First-principles data

TaWTe8 in P422 by DFT (PBE) → density of states within about 0.2 eV of the Fermi level 0.381 states/eV per atom
TaNb3CN3 in Pmm2, #25, +1% [001] uniaxial strain by DFT (PBEsol) → density of states within about 0.2 eV of the Fermi level 0.377 states/eV per atom, energy relative to the unstrained cell 1.520 meV/atom, uniaxial stress, positive in tension 4.536 GPa
CoPt2NiAl4 in Amm2, #38, (001) in-plane biaxial strain of +3% by DFT (PBEsol) → density of states within about 0.2 eV of the Fermi level 0.543 states/eV per atom, energy relative to the unstrained cell 19.38 meV/atom, mean in-plane stress, positive in tension 7.765 GPa
NaCl-type HoN by r²SCAN+rVV10 (remark: doubtful) → density of states within about 0.2 eV of the Fermi level 0.009 states/eV per atom
Ag4InBi in P-6m2, #187 by DFT (PBEsol) → density of states within about 0.2 eV of the Fermi level 0.299 states/eV per atom
NbC2 in P6/mmm, #191 by DFT (PBE) → density of states within about 0.2 eV of the Fermi level 0.458 states/eV per atom, mean Fermi velocity 8.047 10⁵ m/s
TaMo in R-3m, #166, (0001) in-plane biaxial strain of +4.5% by PBEsol+SOC → density of states within about 0.2 eV of the Fermi level 0.850 states/eV per atom
ScAlTe2H2 in Pmm2, #25, under 12 GPa pressure by DFT (PBE) → density of states within about 0.2 eV of the Fermi level 0.166 states/eV per atom
rock-salt LaS, under 1.5 GPa pressure by rSCAN → density of states within about 0.2 eV of the Fermi level 0.535 states/eV per atom, mean Fermi velocity 7.463 10⁵ m/s
Ru3Pd2Ge2Si3 in Cmmm, #65, under 3 GPa pressure by DFT (PBEsol) (remark: doubtful) → density of states within about 0.2 eV of the Fermi level 0.306 states/eV per atom
GaTaCGe in P3m1, #156, under 1.5 GPa pressure by DFT (PBE) → density of states within about 0.2 eV of the Fermi level 0.375 states/eV per atom
Ge2SbGaTe5 in P3m1, #156 by DFT (LDA) → density of states within about 0.2 eV of the Fermi level 0.291 states/eV per atom
MnFePd3Pt3 in P2/m by DFT (LDA) → density of states within about 0.2 eV of the Fermi level 0.841 states/eV per atom, spin polarisation near the Fermi level -4.21 %, largest spin moment on one atom 3.621 μB
NiMo in P-6m2, #187 by DFT (PBE) → density of states within about 0.2 eV of the Fermi level 0.950 states/eV per atom, mean Fermi velocity 4.493 10⁵ m/s
Na2Al2SiGe in P4mm by revTPSS → density of states within about 0.2 eV of the Fermi level 0.156 states/eV per atom
Sb2O4Se in C2/m, #12, under 6 GPa pressure by DFT (LDA) → density of states within about 0.2 eV of the Fermi level 0.357 states/eV per atom